[r²SCAN ΔSCF] amorphous gallium zinc oxide with an atomic Ga:Zn ratio of 5:1, Ga atom (with a share of the trapped electrons; neighbours O at 1.92, 1.92 and 1.93 Å; H at 2.15 Å; nearest metal Ga at 2.44 Å; 1.54 Å from the defect) at an O vacancy holding one H (charge -1; as H on metal; the missing O was bonded to 3 Ga; nearest metals Ga at 1.5 Å, Ga at 1.7 Å, Ga at 1.9 Å, Ga at 3.3 Å and Ga at 3.5 Å) (remark: not checked against measurements; a learned potential made the glass; metals trap two of the electrons, and in HSE06 such forms are almost never as stable as charge +1; without the cell's charged background, about 0.2 eV higher per unit of positive charge): Ga 2p core-level binding energy shift relative to the Ga average in the defect-free film = -0.46 eV
[HSE06 ΔSCF on r²SCAN geometries] amorphous In-Ga-Zn oxide (In:Ga:Zn = 2:3:1), Ga atom (neighbours O at 1.85, 1.86 and 1.86 Å; H at 1.61 Å; nearest metal Ga at 3.08 Å; 1.61 Å from the defect) at an O vacancy holding one H (charge +1; as H on metal; the missing O was bonded to 1 In, 2 Ga and 1 Zn; nearest metals Ga at 2.0 Å, Ga at 2.2 Å, Zn at 2.2 Å, In at 2.6 Å and Ga at 2.9 Å) (remark: not checked against measurements; a learned potential made the glass; includes a lasting rearrangement of the glass; without the cell's charged background, about 0.2 eV higher per unit of positive charge): Ga 2p core-level binding energy shift relative to the Ga average in the defect-free film = 0.13 eV
[PBEsol ΔSCF on HSE06 geometries] a-HfO₂-coated a-InGa₃Zn₂O₈, Ga atom (bonded to 5 O at 1.82 to 2.03 Å; 4.1 Å from the defect's centre; 2.2 Å into the amorphous InGa3Zn2O8 from the interface) at C on O's site with added H (charge +4; spin moment 1 μB; 1.0 Å into the amorphous InGa3Zn2O8 from the interface) in a stack (remark: atoms' shifts narrowly missed their lab check; one small model of the interface; the mean of any spin-split line; includes a wider rearrangement of the stack; atoms move off their sites; a lower structure may be missing): ΔEB(Ga 2p) referenced to the average line position inside the a-InGa₃Zn₂O₈ layer without the defect = -0.06 eV
[HSE06 ΔSCF on r²SCAN geometries] amorphous In-Ga-Zn-O (In:Ga:Zn = 2:1:1), Ga atom (neighbours O at 1.82, 1.88 and 1.88 Å; H at 1.63 Å; nearest metal Zn at 3.15 Å; 1.63 Å from the defect) at an O vacancy holding one H (charge -1; as H on metal; the missing O was bonded to 2 Ga and 1 Zn; nearest metals Ga at 1.7 Å, Ga at 1.9 Å, Zn at 2.4 Å, Ga at 2.6 Å and Ga at 3.7 Å) (remark: not checked against measurements; a learned potential made the glass; the structure isn't a minimum in HSE06; metals trap two of the electrons, and in HSE06 such forms are almost never as stable as charge +1; without the cell's charged background, about 0.2 eV higher per unit of positive charge): Ga 2p core-level binding energy shift relative to the Ga average in the defect-free film = 0.30 eV
[r²SCAN ΔSCF] amorphous InGaZnO4 of low density (5.53 g/cm³), Ga atom (neighbours O at 1.83, 1.83 and 1.86 Å; H at 1.64 Å; nearest metal Zn at 3.09 Å; 1.64 Å from the defect) at an O vacancy holding two H (charge +2; as one H on metal and a hydroxyl; the missing O was bonded to 1 Ga and 2 Zn; nearest metals Ga at 2.1 Å, Zn at 2.2 Å, Zn at 2.5 Å, Zn at 3.3 Å and Ga at 3.9 Å) (remark: not checked against measurements; a learned potential made the glass; without the cell's charged background, about 0.2 eV higher per unit of positive charge): Ga 2p core-level binding energy shift relative to the Ga average in the defect-free film = -0.03 eV
[HSE06 ΔSCF] fully strained Al₀.₂₅Ga₀.₇₅N on (0001) GaN, Ga atom (bonded to 4 N at 1.95 to 1.97 Å; 3.4 Å from the defect's centre; 6.1 Å into the Al0.25Ga0.75N from the interface at the N face (000-1) of GaN) at interstitial H (charge +1; 4.9 Å into the Al0.25Ga0.75N from the interface at the N face (000-1) of GaN) in a stack (remark: atoms' shifts narrowly missed their lab check; one small model of the interface; the alloy is an ordered stand-in; includes this model's interface dipole): Ga 2p binding energy minus its average over interior sites of the GaN without the defect = 0.47 eV
[LAK ΔSCF on r²SCAN geometries] amorphous gallium zinc oxide with an atomic Ga:Zn ratio of 1:5, metal with a share of the trapped electrons at an O vacancy (charge 0) (remark: not checked against measurements; a learned potential made the glass): mean Ga 2p core-level binding-energy shift over 4 Ga sites (relative to the Ga mean in the defect-free film) = -0.21 eV, minimum Ga 2p core-level shift (CLS) across 4 Ga sites, referenced to the mean Ga binding energy in the defect-free film = -0.80 eV, Eb(Ga 2p, highest of 4 Ga sites) − Eb(Ga 2p, defect-free film mean) = 0.07 eV, site-to-site variation (1σ) in the Ga 2p core-level shift across the 4 sites where the atom in question is Ga = 0.41 eV, mean Zn 2p core-level binding-energy shift over 10 Zn sites (relative to the Zn mean in the defect-free film) = 0.28 eV, minimum Zn 2p core-level shift (CLS) across 10 Zn sites, referenced to the mean Zn binding energy in the defect-free film = -0.44 eV
[PBEsol ΔSCF on r²SCAN geometries] zinc-blende GaAs (F-43m), interstitial H next to interstitial H, charge 0, atom: Ga with 4 As at 2.44 to 2.49 Å, 2.3 Å from the defect (remark: such values missed their lab check, which had only other elements; one k-point can split like atoms by about 0.3 eV): Ga 2p core-electron binding energy shift (ΔCEBE) relative to the pristine lattice = -0.01 eV
[PBEsol ΔSCF on HSE06 geometries] Al₂O₃/As-terminated In₀.₅Ga₀.₅As(001), Ga atom (bonded to 4 As at 2.49 to 2.83 Å; 2.5 Å from the defect's centre; 2.5 Å into the In0.5Ga0.5As from the interface) at an As dangling bond (backed by one As, one Ga and one In) (charge -1; 1.0 Å into the In0.5Ga0.5As from the interface) in a stack (remark: atoms' shifts narrowly missed their lab check; one small model of the interface; the alloy is an ordered stand-in): Ga 2p binding energy minus its average over interior sites of the In₀.₅Ga₀.₅As without the defect = -0.20 eV, initial-state component of the Ga 2p binding-energy shift, referenced to the average peak position inside the pristine In₀.₅Ga₀.₅As = -0.23 eV, screening contribution to the Ga 2p core-level shift, referenced to the average inside the In₀.₅Ga₀.₅As without the defect = 0.03 eV
[LAK ΔSCF on r²SCAN geometries] amorphous indium gallium oxide with an atomic In:Ga ratio of 3:1, Ga atom (neighbours O at 1.87, 1.91, 1.98, 1.99 and 2.02 Å; nearest metal Ga at 3.03 Å), quenched, defect-free, sample ID 1 (remark: not checked against measurements; a learned potential made the glass): Ga 2p core-level binding energy shift relative to the Ga average in the defect-free film = -0.19 eV
[PBEsol ΔSCF on HSE06 geometries] a-Al₂O₃-coated a-InGaZn₄O₇, Ga atom (bonded to 4 O at 1.81 to 1.89 Å; 3.0 Å into the amorphous InGaZn4O7 from the interface) in a stack (remark: atoms' shifts narrowly missed their lab check; one small model of the interface): Ga 2p BE shift (reference: mean peak position inside the amorphous InGaZn₄O₇ film) = -0.25 eV, Ga 2p binding-energy shift in the initial-state approximation, referenced to the mean line inside the amorphous InGaZn₄O₇ layer = -0.25 eV, electronic relaxation contribution to the Ga 2p BE shift from the average over interior gallium atoms of the amorphous InGaZn₄O₇ = 0.00 eV
[HSE06 ΔSCF on r²SCAN geometries] amorphous gallium zinc oxide with an atomic Ga:Zn ratio of 2:1, metal with a share of the trapped electrons at an O vacancy (charge 0) (remark: not checked against measurements; a learned potential made the glass; some sites include a lasting rearrangement of the glass): mean Ga 2p core-level binding-energy shift over 11 Ga sites (relative to the Ga mean in the defect-free film) = -0.65 eV, minimum Ga 2p core-level shift (CLS) across 11 Ga sites, referenced to the mean Ga binding energy in the defect-free film = -1.46 eV, Eb(Ga 2p, highest of 11 Ga sites) − Eb(Ga 2p, defect-free film mean) = -0.20 eV, site-to-site variation (1σ) in the Ga 2p core-level shift across the 11 sites where the atom in question is Ga = 0.45 eV, Ga 2p core-level shift (CLS) averaged over the 8 sites with 3 O as bonded neighbours and referenced to the mean Ga binding energy in the defect-free film = -0.51 eV, Ga 2p core-level shift (CLS) averaged over the 3 sites with 4 O as bonded neighbours and referenced to the mean Ga binding energy in the defect-free film = -1.01 eV